Simulation summary

| crystal | case | functional | remark | result |
|---|---|---|---|---|
| pristine Ru(0001) | RuO4 adsorbed on a full inhibitor layer of pivalic acid (bound by tBuCOOH → C5H9O2* + ½ H2; 3.8 per nm²), less one molecule per cell,, A = 1.57 nm², P = 10 Pa | transition-state theory on rev-vdW-DF2//r²SCAN+rVV10 | not checked against measurements; the inhibitors move aside, over an unknown barrier; with estimated vibrations | log10 of the equilibrium fractional coverage by the intact molecule, ignoring reactions (250 °C) 0.0 |
| non-crystalline SiO2 with 4.1 surface OH groups per square nanometer | bis(cyclopentadienyl)ruthenium adsorbed on a full inhibitor layer of bis(dimethylamino)dimethylsilane (bound by SiMe2(NMe2)2 + H* → SiC4H12N* + C2H7N; 2.1 per nm²), A = 1.45 nm², P = 10 Pa | transition-state theory on r²SCAN+rVV10 | not checked against measurements; one patch of a glass that a learned potential made; the slab has a lower form; with estimated vibrations | log10 of the equilibrium fractional coverage by the intact molecule, ignoring reactions (250 °C) -6.3 |
| pristine W(110) | tetrakis(dimethylamido)hafnium adsorbed on a full inhibitor layer of methoxytrimethylsilane (bound by SiMe3(OMe) → SiC4H11O* + ½ H2; 2.7 per nm²), A = 1.48 nm², P = 10 Pa | transition-state theory on rev-vdW-DF2//r²SCAN+rVV10 | not checked against measurements; with estimated vibrations | log10 of the equilibrium fractional coverage by the intact molecule, ignoring reactions (250 °C) -11.1 |
| a-MoO3 with 4.1 OH/nm² (Mo native oxide model) | tetraisopropoxohafnium adsorbed, A = 1.46 nm², P = 10 Pa | transition-state theory on r²SCAN+rVV10 | not checked against measurements; includes a rearrangement of the surface; one patch of a glass that a learned potential made | log10 of the equilibrium fractional coverage by the intact molecule, ignoring reactions (250 °C) -0.1 |
| beta-Si3N4 (0001) with 6.0 OH and 6.0 NH groups per nm² | Hf(NO3)4 adsorbed, A = 1.50 nm², P = 10 Pa | transition-state theory on ωB97M-V//r²SCAN+rVV10 | not checked against measurements; includes a surface proton's move; the slab has a lower form | log10 of the equilibrium fractional coverage by the intact molecule, ignoring reactions (250 °C) 0.0 |
| bare Cu(111) | methoxo(methyl)bis(methylcyclopentadienyl)hafnium adsorbed on a full inhibitor layer of acetic acid (bound by AcOH → C2H3O2* + ½ H2; 6.7 per nm²), 1.48 nm² cell, gas at 10 Pa | transition-state theory on rev-vdW-DF2//r²SCAN+rVV10 | not checked against measurements; with estimated vibrations | log10 of the equilibrium fractional coverage by the intact molecule, ignoring reactions (250 °C) -10.8 |
| clean TiN(100) surface | MoCl5 adsorbed on a full inhibitor layer of benzotriazole (bound by benzotriazole → C6H4N3* + ½ H2; 5.0 per nm²), less one molecule per cell,, A = 1.78 nm², P = 10 Pa | transition-state theory on rev-vdW-DF2//r²SCAN+rVV10 | not checked against measurements; it binds more strongly between the inhibitors; its electronic state is in doubt; the adsorbed precursor is ionized, so this holds only at about one per cell; with estimated vibrations | log10 of the equilibrium fractional coverage by the intact molecule, ignoring reactions (400 °C) -7.0 |
| non-crystalline Al2O3 with 7.2 surface OH groups per square nanometer | CF3C2H4SH adsorbed, A = 1.11 nm², P = 10 Pa | transition-state theory on ωB97M-V//r²SCAN+rVV10 | not checked against measurements; one patch of a glass that a learned potential made; the slab has a lower form | log10 of the equilibrium fractional coverage by the intact molecule, ignoring reactions (250 °C) -5.1 |